LAK on r2SCAN geometries gives a Ga atom (bonded to 5 O; to 4 O without the defect; 3.37 Å from the defect) at an O vacancy (charge +2; the missing O was bonded to 2 Ga and 1 Zn; nearest metals Zn at 1.5 Å, Ga at 2.1 Å, Ga at 2.9 Å, Zn at 3.1 Å and Ga at 3.3 Å) in amorphous oxide of Ga and Zn in the atomic ratio 1:1 (remark: such values missed their lab check; a learned potential made the glass; includes a lasting rearrangement of the glass) a ⁷¹Ga C_Q of 19.7 MHz.

r²SCAN gives a Ga atom (bonded to 4 O; 3.19 Å from the defect) at an O vacancy holding two H (charge 0; as two H on metals; the missing O was bonded to 3 Ga; nearest metals Ga at 1.9 Å, Ga at 2.0 Å, Ga at 2.1 Å, Ga at 3.7 Å and Ga at 3.9 Å) in amorphous oxide of In and Ga in the atomic ratio 1:5 (remark: such values missed their lab check; a learned potential made the glass) a ⁷¹Ga C_Q of 9.5 MHz and an EFG asymmetry parameter η of 0.74.

LAK on r2SCAN geometries gives a Ga atom (bonded to 4 O; 2.55 Å from the defect) at an O vacancy (charge +2; the missing O was bonded to 2 Ga and 2 Zn; nearest metals Ga at 2.1 Å, Zn at 2.2 Å, Zn at 2.5 Å, Ga at 2.6 Å and Ga at 3.4 Å) in amorphous oxide with a metal composition of In:Ga:Zn = 1:2:1 (remark: such values missed their lab check; a learned potential made the glass) a ⁷¹Ga C_Q of -15.8 MHz.

LAK on r2SCAN geometries gives a Ga atom (with a share of the trapped electrons; neighbours O at 1.86, 1.87 and 2.03 Å; nearest metal Ga at 2.60 Å; 2.44 Å from the defect) at interstitial H (charge -1; as a hydroxyl; nearest metals Ga at 2.4 Å, Ga at 2.4 Å, Ga at 2.5 Å, In at 2.6 Å and Ga at 2.8 Å) in amorphous oxide with a metal composition of In:Ga:Zn = 1:4:1 (remark: such values missed their lab check; a learned potential made the glass; metals trap two of the electrons, and in HSE06 such forms are almost never as stable as charge +1; includes a lasting rearrangement of the glass) a ⁷¹Ga C_Q of 28.3 MHz and an EFG asymmetry parameter η of 0.57.